Computed values

TlLiBr$_{4}$ (P2$_{1}$/c, #14), neutral vacancy on the Tl sublattice, Tl-rich by r²SCAN+rVV10 => defect formation energy 3.46 eV
Zn$_{2}$Cd$_{3}$HgTe$_{2}$Se$_{4}$ (P$\bar{4}$m2, #115), neutral vacancy on the Cd sublattice, Cd-rich by r²SCAN+rVV10 => defect formation energy 2.66 eV
ZrAg$_{3}$O$_{4}$ (C2/m, #12), neutral vacancy on the O sublattice, O-rich by r2SCAN => defect formation energy 1.38 eV
Sc$_{7}$O$_{6}$N$_{3}$ (P$\bar{3}$1m, #162), neutral vacancy on the N sublattice, N-rich by r2SCAN => defect formation energy 3.61 eV
Fe3Al2Si4 (Cmcm), neutral Al vacancy, Al-rich by r2SCAN => defect formation energy 1.21 eV
Zr$_{15}$YO$_{12}$N$_{13}$ (R3, #146), neutral vacancy on the N sublattice, N-rich by r2SCAN => defect formation energy 2.26 eV
Ca2Hg2N (R-3m), neutral N vacancy, N-rich by r²SCAN+rVV10 => defect formation energy 2.65 eV
Mg$_{2}$Sr$_{3}$Li$_{4}$Sb$_{2}$S$_{4}$ (P$\bar{3}$m1, #164), neutral vacancy on the S sublattice, S-rich by r²SCAN+rVV10 => defect formation energy 5.18 eV
Bi$_{3}$AgY$_{5}$ (P6$_{3}$/mcm, #193), neutral vacancy on the Bi sublattice, Bi-rich by r2SCAN => defect formation energy 3.58 eV
monoclinic KLiMnAs2O6 (P21), neutral O-site vacancy (V(O)), oxygen-rich environment by r²SCAN+U => defect formation energy 2.54 eV
MoMgRa$_{2}$O$_{6}$ (Fm$\bar{3}$m, #225), neutral vacancy on the O sublattice, O-rich by r2SCAN => defect formation energy 4.71 eV
Ti2Si2O7 (C2/m), neutral Ti vacancy, Ti-rich by r²SCANh => defect formation energy 3.98 eV
Bi$_{2}$PbS$_{4}$ (R$\bar{3}$m, #166), neutral vacancy on the Bi sublattice, Bi-rich by r²SCAN+rVV10 => defect formation energy 3.15 eV
PaCuO$_{4}$ (I4/mcm, #140), neutral vacancy on the O sublattice, O-rich by r2SCAN => defect formation energy 1.30 eV
GeSi$_{35}$C$_{36}$ (P3m1, #156), neutral vacancy on the Si sublattice, Si-rich by r2SCAN => defect formation energy 4.82 eV
Ru$_{13}$Ti$_{8}$Ge$_{7}$ (R3m, #160), neutral vacancy on the Ti sublattice, Ti-rich by r2SCAN => defect formation energy -0.63 eV